Calculations on a surface O atom (bonded to H and Si; donating an H bond to O; 0.8 Å below the adsorbate-free surface's top heavy atom) beside reacted MeSO3H (split into CH3O3S (on Si) and H (on O)) on dried amorphous SiO2, with strained, exposed Si and 1.4 free OH per nm² (coverage 0.69 per nm²) with HSE06 ΔSCF on r2SCAN+rVV10 geometries (remark: its lab check passed, but had no case like this; one small patch, and a learned potential made the glass; the surface is metastable, as it has a lower form; other products may be lower) yield an O 1s core ionization energy (relative to the vacuum level of the surface with no adsorbate, calibrated using one experimental peak) of 538.11 eV and an O 1s BE shift from the substrate signal of -0.05 eV.

Calculations on a surface O atom (bonded to 3 Mo, and to Zr of the adsorbate; 0.1 Å above the adsorbate-free surface's top heavy atom; one of 2 alike) beside intact adsorbed ZrCp(NMe2)3 on (110) surface of molybdenum with a 2×1 superstructure of oxygen in threefold hollows at half-monolayer coverage (coverage 0.89 per nm²) with RPBE ΔSCF on r2SCAN+rVV10 geometries (remark: its lab check passed, but had no case like this; at best metastable, as a reacted form is lower) yield an O 1s BE (vs. E_F, one-point calibration to experiment) of 530.68 eV.

With HSE06 ΔSCF on r2SCAN+rVV10 geometries, we obtain for a surface O atom (bonded to 2 Hf; 3.5 Å below the adsorbate-free surface's top heavy atom) beside reacted InMe3 (split into C2H6In (on F) and CH3 (on Hf)) on HfO₂(-111) (monoclinic, fluorinated, F coverage 18.3 nm⁻²) (coverage 0.76 per nm²) (remark: its lab check passed, but had no case like this; the surface is metastable, as it has a lower form; other products may be lower) an O 1s core ionization energy (relative to the vacuum level of the surface with no adsorbate, calibrated using one experimental peak) of 536.93 eV and an O 1s BE shift from the substrate signal of -1.02 eV.

With HSE06 ΔSCF on r2SCAN+rVV10 geometries, we obtain for a surface O atom (bonded to 3 Al; 3.0 Å below the adsorbate-free surface's top heavy atom) beside reacted HI (split into I (with no bond to the surface) and H (on O)) on amorphous Al₂O₃ with 7.2 OH groups/nm² (coverage 0.90 per nm²) (remark: its lab check passed, but had no case like this; one small patch, and a learned potential made the glass; the surface is metastable, as it has a lower form; other products may be lower) an O 1s core ionization energy (relative to the vacuum level of the surface with no adsorbate, calibrated using one experimental peak) of 535.65 eV and an O 1s BE shift from the substrate signal of -0.34 eV.

With PBEsol ΔSCF on r2SCAN+rVV10 geometries, we obtain for a surface O atom (bonded to Ga and In, and to Mo of the adsorbate; 2.0 Å below the adsorbate-free surface's top heavy atom) beside intact adsorbed MoO2Cl2 on amorphous InGaZnO₄ with 6.9 OH groups/nm² (coverage 0.86 per nm²) (remark: its lab check passed, but had no case like this; one small patch, and a learned potential made the glass; the surface is metastable, as it has a lower form; partly dissociated, with a bond stretched by over 18%; at best metastable, as a reacted form is lower; a bond of the surface opens) an O 1s core ionization energy (relative to the vacuum level of the surface with no adsorbate, calibrated using one experimental peak) of 535.42 eV and an O 1s BE shift from the substrate signal of 0.77 eV.

With r2SCAN ΔSCF on r2SCAN+rVV10 geometries, we obtain for an O atom (in CO2; bonded to C, and to Si of the surface) of reacted CO2 (inserted into a surface Si-Si bond) on Si(100)-(2×1) with the dangling bond of every dimer atom saturated by one H (coverage 0.85 per nm²) (remark: other products may be lower) an O 1s core ionization energy (relative to the vacuum level of the surface with no adsorbate, calibrated using one experimental peak) of 536.79 eV.